According to MACE-MPA-0 (machine-learned potential), TaPd2 [I4/mmm, No. 139] (remark: without LO-TO splitting) has an ω_max(Γ) of 209 cm⁻¹.
At the GGA-PBEsol level, Zn2SSe [P-4m2, No. 115] (remark: without LO-TO splitting) shows an ω_max(Γ) of 286 cm⁻¹.
At the GGA-PBEsol level, K4CaSnSe2Te2 [Pm, No. 6] (remark: without LO-TO splitting) shows an ω_max(Γ) of 253 cm⁻¹.
According to PET-MAD-S 1.6 (machine-learned potential), BaSnF6 [Fm-3m, No. 225] (-1.6% biaxial strain in the (001) plane) (remark: without LO-TO splitting) has an ω_max(Γ) of 613 cm⁻¹.
At the PET-OMat-S+D3(BJ) (machine-learned potential) level, AgZn2GaSe4 [I-42m] (+2.4% uniaxial strain along [110]) (remark: without LO-TO splitting) shows an ω_max(Γ) of 245 cm⁻¹.
According to WC, AlGaF6 [R-3, No. 148] (remark: without LO-TO splitting) has an ω_max(Γ) of 656 cm⁻¹.
At the GGA-PBEsol level, Ba5TeSe4 [Immm] (remark: without LO-TO splitting) shows an ω_max(Γ) of 147 cm⁻¹.
According to r²SCAN, Co4Ni4AsP3 [I4mm, No. 107] (at 2.5 GPa) (remark: without LO-TO splitting) has an ω_max(Γ) of 480 cm⁻¹.
At the r²SCAN level, Al7As4Sb3 [R3m, No. 160] (remark: without LO-TO splitting) shows an ω_max(Γ) of 378 cm⁻¹.
According to PET-OMat-S (machine-learned potential), LaLuCo2Si2 [Imma, No. 74] (+2.4% uniaxial strain along [100]) (remark: doubtful: it relaxed to a cell whose proportions differ from the given one's by over 8%; without LO-TO splitting) has an ω_max(Γ) of 352 cm⁻¹.
According to MACE-MPA-0 (machine-learned potential), Ag2InGaSeTe3 [P1, No. 1] (at 2 GPa) (remark: without LO-TO splitting) has an ω_max(Γ) of 214 cm⁻¹.
At the GGA-PBEsol level, GaInAsSb [P3m1] (remark: without LO-TO splitting) shows an ω_max(Γ) of 249 cm⁻¹.
At the GGA-PBEsol level, MgCd5Te6 [R3] (remark: without LO-TO splitting) shows an ω_max(Γ) of 241 cm⁻¹.
According to HSE, CsKNa2Te2 [P4mm, No. 99] (+2.4% biaxial strain in the (110) plane, other dimensions held) (remark: without LO-TO splitting) has an ω_max(Γ) of 170 cm⁻¹.
According to GGA-PBEsol, SrHe2TiF6 [Fm-3m, No. 225] (on the lattice of CaHe2TiF6) (remark: without LO-TO splitting) has an ω_max(Γ) of 718 cm⁻¹.
At the PET-MAD-S 1.6 (machine-learned potential) level, ZnPtSn [F-43m] (remark: without LO-TO splitting) shows an ω_max(Γ) of 155 cm⁻¹.